Simulation summary

tetragonal Hf7Ta4Co8 (space group I4/mmm, No. 139) by DFT (r2SCAN) -> volume per atom 16 Å³/atom